Computed values

| Crystal | Space group | Functional | Result | measured |
|---|---|---|---|---|
| PtIn2 | Fm-3m | DFT-PBE | a-axis length 6.468 Å; density ρ 10.43 g/cm³; average nearest-neighbor distance ⟨dNN⟩ 2.801 Å; separation of the closest pair of atoms 2.801 Å | a = 6.36 Å (CaF2 type), density = 10.94 g/cm³ (damiaoite, given as specific gravity) |
| Cd2ZnS2Se | Imm2 | WC | calculated min. direct gap 1.222 eV | - |